Calculations on electrons in the conduction band of Ru2B3 (space group P63/mmc) with r²SCAN with spin–orbit coupling (remark: The undoped crystal's own electrons and holes change the coefficient by 10 μV/K or more up to 10²¹ per cm³ at 300 K, up to 10²¹ at 600 K and up to 10²¹ at 900 K, and the second set's often at heavier doping and lower temperature too. Those values, of which some even have their sign reversed, hang on the overlap, and on giving electrons and holes the same relaxation time. r2SCAN can close a real gap) yield a Seebeck coefficient S at T = 900 K and doping concentration 1e+18 cm⁻³ of 6 μV K⁻¹, a Seebeck coefficient S at T = 900 K and doping concentration 1e+19 cm⁻³ of 6 μV K⁻¹ and a Seebeck coefficient S at T = 900 K and doping concentration 1e+20 cm⁻³ of 6 μV K⁻¹.
With r²SCAN with spin–orbit coupling, we obtain for positive charge carriers (holes) in Bi4GeTe6S (space group P-3m1) (remark: The undoped crystal's own electrons and holes change the coefficient by 10 μV/K or more up to 10¹⁹ per cm³ at 300 K, up to 10²⁰ at 600 K and up to 10²⁰ at 900 K, and the second set's often at heavier doping and lower temperature too. Those values, of which some even have their sign reversed, hang on the gap, and on giving electrons and holes the same relaxation time. r2SCAN can close a real gap. HSE06 gives these bands a gap of 0.06 eV) a Seebeck coefficient S at T = 900 K and doping concentration 1e+18 cm⁻³ of -32 μV K⁻¹ and a Seebeck coefficient S at T = 900 K and doping concentration 1e+19 cm⁻³ of -15 μV K⁻¹.
With HSE06 with spin–orbit coupling, we obtain for positive charge carriers (holes) in AlSe (aluminum monoselenide) (space group P63/mmc) a Seebeck coefficient S at T = 900 K and doping concentration 1e+21 cm⁻³ of 83 μV K⁻¹.
Calculations on positive charge carriers (holes) in La2O2(O2) (space group C2/m) with HSE06 with spin–orbit coupling yield a Seebeck coefficient S at T = 900 K and doping concentration 1e+18 cm⁻³ of 870 μV K⁻¹, a Seebeck coefficient S at T = 900 K and doping concentration 1e+19 cm⁻³ of 672 μV K⁻¹, a Seebeck coefficient S at T = 900 K and doping concentration 1e+20 cm⁻³ of 474 μV K⁻¹ and a Seebeck coefficient S at T = 900 K and doping concentration 1e+21 cm⁻³ of 277 μV K⁻¹.
With r²SCAN with spin–orbit coupling, we obtain for positive charge carriers (holes) in Bi4As2S3 (space group P-3m1) (remark: The undoped crystal's own electrons and holes change the coefficient by 10 μV/K or more up to 10¹⁹ per cm³ at 300 K, up to 10²⁰ at 600 K and up to 10²⁰ at 900 K, and the second set's often at heavier doping and lower temperature too. Those values hang on the gap, and on giving electrons and holes the same relaxation time. r2SCAN usually makes a gap too narrow. HSE06 gives these bands a gap of 0.10 eV) a Seebeck coefficient S at T = 900 K and doping concentration 1e+18 cm⁻³ of 29 μV K⁻¹, a Seebeck coefficient S at T = 900 K and doping concentration 1e+19 cm⁻³ of 40 μV K⁻¹ and a Seebeck coefficient S at T = 900 K and doping concentration 1e+20 cm⁻³ of 131 μV K⁻¹.
Calculations on electrons in sulvanite-type Cu3VTe4 (space group P-43m) with HSE06 with spin–orbit coupling yield a Seebeck coefficient S at T = 900 K and doping concentration 1e+18 cm⁻³ of -158 μV K⁻¹, a Seebeck coefficient S at T = 900 K and doping concentration 1e+19 cm⁻³ of -574 μV K⁻¹, a Seebeck coefficient S at T = 900 K and doping concentration 1e+20 cm⁻³ of -392 μV K⁻¹ and a Seebeck coefficient S at T = 900 K and doping concentration 1e+21 cm⁻³ of -205 μV K⁻¹.
Calculations on electrons in the conduction band of Bi4GeTe7 (space group P-3m1) with r²SCAN with spin–orbit coupling (remark: The undoped crystal's own electrons and holes change the coefficient by 10 μV/K or more up to 10¹⁹ per cm³ at 300 K, up to 10¹⁹ at 600 K and up to 10²⁰ at 900 K, and the second set's often at heavier doping and lower temperature too. Those values, of which some even have their sign reversed, hang on the gap, and on giving electrons and holes the same relaxation time. r2SCAN can close a real gap. HSE06 gives these bands a gap of 0.01 eV) yield a Seebeck coefficient S at T = 900 K and doping concentration 1e+18 cm⁻³ of 2 μV K⁻¹ and a Seebeck coefficient S at T = 900 K and doping concentration 1e+19 cm⁻³ of -16 μV K⁻¹.
Calculations on electrons in the conduction band of Sr3Ge2N2 (space group P21/m) with HSE06 with spin–orbit coupling yield a Seebeck coefficient S at T = 900 K and doping concentration 1e+18 cm⁻³ of -9 μV K⁻¹, a Seebeck coefficient S at T = 900 K and doping concentration 1e+19 cm⁻³ of -9 μV K⁻¹ and a Seebeck coefficient S at T = 900 K and doping concentration 1e+21 cm⁻³ of -5 μV K⁻¹.